We ran PBE0-D3(BJ)/SMD//B3LYP-D4 on H2F3⁻-mediated Si–N bond breaking in the Si(OH)3-NHSiH3 cluster model of silicon nitride in water (3 further explicit waters, etchant at 1 mol/L, associative path) (remark: this method missed its lab check) and found that its Gibbs free energy of association of the separated reactants into the reactant complex at 25 °C is 3.1 kJ/mol, its free energy of the Si–F bond-forming transition state TS1 relative to the isolated reactants at 25 °C is 56.6 kJ/mol, its free energy ΔG of the reaction intermediate referenced to infinitely separated reactants (adduct, 25 °C) is -2.3 kJ/mol, its Gibbs free energy of TS2 (Si–N bond cleavage) relative to the separated reactants at 25 °C is 2.5 kJ/mol and its ΔG_PC relative to isolated reactants (T = 25 °C) is -43.9 kJ/mol.
When a Ga atom (neighbours O at 1.78, 1.81 and 1.87 Å; nearest metal Ga at 2.80 Å; 1.93 Å from the defect) at an O vacancy (charge +1; the missing O was bonded to 3 Ga; nearest metals Ga at 1.7 Å, Ga at 1.9 Å, Ga at 2.3 Å, In at 3.5 Å and Ga at 3.7 Å) in indium gallium oxide (amorphous, 1 In per 5 Ga) is calculated with HSE06 on r2SCAN geometries (remark: not checked against measurements; a learned potential made the glass; this method's Ga and In couplings were 30 to 70% too small in two measured radicals; the isotropic part lacks core polarization; this form is never the stable one in HSE06), the isotropic component of the ⁶⁹Ga hyperfine coupling tensor is 586 MHz, the ⁶⁹Ga hyperfine tensor eigenvalue closest to zero is 533 MHz, the ⁶⁹Ga hyperfine tensor eigenvalue of second-largest magnitude is 539 MHz and the gallium-69 principal hyperfine parameter A of largest magnitude is 684 MHz.
When hydrolytic Si–Si scission of Si(GeH3)2(OH)-SiH3, a cluster model for SiGe, in water (3 further explicit waters, in pure water, an alternative to the lowest path found, associative path) is calculated with ωB97M-V/SMD//B3LYP-D4 (remark: this method missed its lab check), the ΔG‡ at 25 °C (maximum rise in G from the reactants or any prior minimum) is 110.3 kJ/mol.
When the initially bare GaN(10-10) surface at HF coverage of 1.0 nm⁻² (0.99 nm² cell) is calculated with r2SCAN+rVV10 (remark: from a provisional projection), the ICOHP(F-Ga), mean for added F bonded to 1 Ga is -7.08 eV and the mean ICOBI per F–Ga bond, added F with 1 Ga neighbours is 0.66.
We ran transition-state theory on r2SCAN+rVV10 on the reaction O-H* + APTES → O-Si(OEt)2(C3H8N)* + EtOH (APTES = (3-aminopropyl)triethoxysilane) on amorphous SiO2 with 4.1 OH/nm² (1.45 nm² cell, gas at 10 Pa) (remark: this method missed its lab check on sticking probabilities; a lower path may exist; one patch of a glass that a learned potential made; the slab has a lower form; with estimated vibrations) and found that its Arrhenius activation energy E_a with the adsorbed state as initial state, T = 250 °C is 1.17 eV, its log₁₀ of the Arrhenius prefactor for the surface reaction starting from the adsorbed state, in s⁻¹, at 250 °C is 12.9, its common logarithm of the forward reaction rate coefficient (per second, from the adsorbed state) at 250 °C is 1.6, its log10 of the backward rate constant (s⁻¹) at 250 °C is 6.4 and its base-10 logarithm of the reactive sticking coefficient, 250 °C is -4.1.
We ran r2SCAN+rVV10 on rescaled PBEsol geometries on the step along [011] on the Al-ended (100) surface of NiAl [Pm-3m] (unreconstructed, one layer high, from the vicinal (2 -1 1) surface with terraces 4.0 Å wide, second lowest-energy edge termination in PBEsol at midway chemical potentials, whose least coordinated atom is Ni with 8 neighbours, with 1 fewer Al atom per period than the crystal and its terraces would have) (remark: such dipoles came out smaller than the few measured ones) and found that its step dipole per period along the edge (positive values lower the work function) is -0.234 D.
When a Si_Zr center in monoclinic zirconia [P2_1/c, No. 14] (charge +1, spin 1/2, about C1 symmetry, nucleus: O with 3 Zr at 2.07 to 2.18 Å and 1 O at 2.38 Å, 2.38 Å from the atom with the most spin) is calculated with r2SCAN on HSE06 geometries, the ¹⁷O C_Q is -2.57 MHz and the net unpaired spin inside the atomic Voronoi polyhedron is 0.183 electrons.
When a freestanding 1.11 nm thick membrane with (111) surface orientation, made of cubic iridium [Fm-3m, No. 225] (5 atomic layers, with 7.8 H atoms/nm² adsorbed in an ordered layer on the top face, 300 K, current along [1-21]) is calculated with PBEsol + non-self-consistent spin-orbit coupling on rescaled r2SCAN geometries (remark: not checked against measurements), the Sharvin conductance per width G_Sh/W at a Fermi-level offset of -0.2 eV is 21.0 G₀/nm, the Sharvin conductance per width G_Sh/W at a Fermi-level offset of -0.1 eV is 21.0 G₀/nm, the Sharvin conductance per width G_Sh/W at a Fermi-level offset of +0.1 eV is 19.9 G₀/nm and the Sharvin conductance per width G_Sh/W at a Fermi-level offset of +0.2 eV is 19.3 G₀/nm.
When a free-standing 0.71 nm thick (111) film of Ag [Fm-3m] (3 atomic layers) is calculated with r2SCAN, the DOS at E_F is 0.280 states/(eV atom).
When a surface Hf atom (bonded to 5 O and N, and to O of the adsorbate; 1.2 Å below the adsorbate-free surface's top heavy atom) beside reacted acetic acid (split into C2H3O2 (on Hf) and H (on N)) on aminated monoclinic HfO2(001) (bridging NH2: 3.8 nm⁻², bridging OH: 3.8 nm⁻²) (coverage 0.95 per nm²) is calculated with r2SCAN ΔSCF on r2SCAN+rVV10 geometries (remark: its lab check passed, but had no case like this; the surface is metastable, as it has a lower form; other products may be lower; less sure for a transition metal in a compound), the ΔE_B(Hf 4f7/2) relative to the substrate line is 0.02 eV, the Hf 4f7/2 XPS shift due to initial-state effects, measured from the substrate's own peak is -0.14 eV and the final-state component of the Hf 4f7/2 CLS (referenced to the substrate line) is 0.16 eV.
When gaseous NbO(NH2)3⁻ (doublet, anion of: triamidooxoniobium) is calculated with ωB97X-D3(BJ), the r(Nb-O) is 1.746 angstrom, the center-to-ligand d_min(Nb–N) is 2.063 angstrom, the largest Nb–N separation between centre and ligand is 2.080 angstrom, the minimum N-Nb-N angle is 86 °, the widest N–Nb–N angle is 114 ° and the smallest ∠(N–Nb–O) is 112 °.
When an extra Cu atom in organosilicate glass (SiCOH) with two methyl groups to three Si (Fermi level at mid-gap) is calculated with r2SCAN+rVV10 on r2SCAN geometries (remark: not checked against measurements; the glass is a bond-switching model), the preferred charge state is 1 e.
We ran r2SCAN on Au on Zn's site in Zn2SnO4 [P4122] (on the 4c site with 4 O neighbours at a mean 1.99 Å) (remark: the spin is unsure) and found that its Au local moment for q = 0 (PAW sphere) is 0.47 μ_B.
We ran r2SCAN+rVV10 on a surface Ru atom (bonded to 6 Al and 4 Ru, and to C of the adsorbate; 0.1 Å above the adsorbate-free surface's top heavy atom; one of 2 alike) beside intact adsorbed CH2 on bare RuAl(110) (coverage 1.00 per nm²) and found that its distance from Ru to its nearest bonded Al neighbour is 2.59 angstrom, its longest Ru-Al bond distance is 2.67 angstrom, its lower end of the Ru–Ru bond-length range is 2.92 angstrom, its length of the longest ruthenium–ruthenium bond is 3.03 angstrom and its Ru(surface)-C(adsorbate) bond distance is 2.09 angstrom.
When the gas-phase dissociative ionization e⁻ + V(OMe)3 → V(OMe)2⁺ + OCH3 + 2 e⁻ is calculated with B2GP-PLYP-D3(BJ)//ωB97X-D3(BJ) (remark: not checked against measurements), the 0 K thermochemical limit for the reaction is 10.41 eV.
We ran HSE06 on O on P's site next to a vacancy of Ga in zinc-blende GaP [F-43m] (in its lowest form at each charge) (remark: not checked against measurements) and found that its acceptor ionization energy (0/-) is 0.53 eV, its pressure coefficient of the energy separation from the VBM up to the (0/-1) level is -12 meV/GPa and its pressure derivative of the (0/-1) level depth below the conduction-band minimum is -8 meV/GPa.
When the reaction [C4H8S]H* + RuO4 → [C4H8S]ORuO2(OH)* at a full inhibitor layer of butanethiol (bound by BuSH → C4H9S* + ½ H2; 6.1 per nm²) on bare Cu(111) (1.48 nm² cell) is calculated with r2SCAN+rVV10 (remark: an unconfirmed saddle), the transition-state H–O distance (reacting atoms) is 1.10 angstrom, the transition-state C–O distance (reacting atoms) is 2.26 angstrom and the transition-state C–H distance (reacting atoms) is 1.49 angstrom.
We ran rev-vdW-DF2 on Ru(PhEt)(chd) adsorbed on Ru(0001) (PhEt: ethylbenzene, chd: 1,3-cyclohexadiene) (remark: this method missed its lab check on binding energies) and found that its harmonic Gibbs free energy of adsorption at 10 Pa and 200 °C is -0.60 eV, its harmonic Gibbs free energy of adsorption at 10 Pa and 300 °C is -0.31 eV and its harmonic Gibbs free energy of adsorption at 10 Pa and 400 °C is -0.03 eV.
We ran r2SCAN+rVV10 on MeOH adsorbed on fluorinated anatase TiO2(101), with 5.2 terminal F and 5.2 bridging F per nm² (coverage 0.86 per nm², intact) and found that its q_ads (Bader, net) is 0.13 e and its vacuum level shift upon adsorption is -0.86 eV.
We ran PBE0-D3(BJ)//ωB97X-D3(BJ) on the gas-phase conversion of SiH3N(CH3)2 to SiH2IN(CH3)2 via protonolysis by HI with release of H2 (remark: the same calculation in ωB97M-V missed its lab check on activation energies) and found that its singlet TS enthalpy relative to isolated reactants (T = 298 K) is 85.3 kJ/mol.
When an O atom (bonded to 3 In at 2.10 to 2.13 Å) in amorphous 10:1:1 indium-gallium-zinc oxide (defect-free, quenched sample 4) is calculated with HSE06 on r2SCAN geometries (remark: such values missed their lab check; a learned potential made the glass), the NQCC C_Q for ¹⁷O is 3.58 MHz.
When anatase TiO2 with 2 Dy for Ti and 1 O vacancy in 16 formula units (lowest arrangement found, stress-free, space group Pm, the ideal anatase cell's axes a ≤ b, single domain at 0 K and fixed strain) is calculated with LDA (remark: the same calculation in r2SCAN+rVV10 missed its lab check; the anatase cell is probably only metastable; a very soft mode makes the permittivity uncertain along one axis; functionals disagree on whether it's polar; the cell is polar, so this may be a frozen ferroelectric's response), the isotropic average of the static dielectric tensor is 65.8, the ε_s along a is 131, the static ε_r along b is 42.7 and the static dielectric tensor component ε_cc is 23.2.
When the nickel (111) surface with adsorbed CO (0.85 nm² cell) is calculated with rev-vdW-DF2 (remark: not checked against measurements; a forced packing, past saturation), the average E_ads at 15.3 adsorbates/nm², negative for exothermic adsorption is -1.41 eV.
We ran r2SCAN on positive (interstitial-type) Frank partial with an Ti interstitial in cubic silicon [Fd-3m, No. 227] (Burgers vector 1/3⟨111⟩, line along ⟨110⟩, fault plane (111), core structure: 5/7 ring, with every atom fourfold, one defect per 15.4 Å of line) and found that its distance between Ti and its closest neighboring atom at the core, charge +1 is 2.43 angstrom, its Löwdin atomic charge of Ti at the dislocation core (defect charge state +1) is 0.67 e, its Hirshfeld-projected atomic moment of titanium at the dislocation core for defect charge +1 is 0.60 μ_B, its distance from the dislocation core center to the most stable site, q = +1 is 2.1 angstrom and its percentage excess in Voronoi volume, in the pristine core, at its preferred site in charge state +1 is 3.9 %.